compound & system & method & remark & result \\
\hline
wurtzite aluminum nitride & aluminum–nitrogen divacancy, charge +1, spin 1/2, about C1 symmetry, nucleus: Al with 4 N at 1.87 to 1.89 Å, 1.88 Å from the atom with the most spin & DFT-HSE06 & - & quadrupole coupling eQVzz/h of ²⁷Al 3.53 MHz; field-gradient asymmetry η 0.44; net spin on the atom (in its Voronoi cell) 0.005 electrons; net s spin on the atom (in its PAW sphere) -0.003 electrons; net p spin on the atom (in its PAW sphere) -0.004 electrons; net d spin on the atom (in its PAW sphere) 0.005 electrons \\
α-alumina & missing aluminum atom, charge +1, spin 1, about C1 symmetry, nucleus: Al with 6 O at 1.84 to 2.01 Å, 1.87 Å from the atom with the most spin, mean of 2 alike & DFT-HSE06 & the state is in doubt & quadrupole coupling eQVzz/h of ²⁷Al -2.25 MHz; field-gradient asymmetry η 0.48; net spin on the atom (in its Voronoi cell) -0.004 electrons; net s spin on the atom (in its PAW sphere) -0.002 electrons; net p spin on the atom (in its PAW sphere) -0.004 electrons \\